DFT results

Task: estimate the r2SCAN+rVV10 result for Ni2InF8 (space group C2/m) (on the lattice of Pd2InF8).
Answer: softest optical mode frequency at q = 0 (negative if unstable) 84.12 1/cm

Task: estimate the r2SCAN+rVV10 result for Ni4Bi3PTe4 (space group P3m1).
Answer: formation energy from the elements -0.15 eV atom⁻¹